Q: What does r2SCAN give for Li2SrGeO4 (I-42m)?
A: The total magnetic moment per atom is 0.00 μB per atom.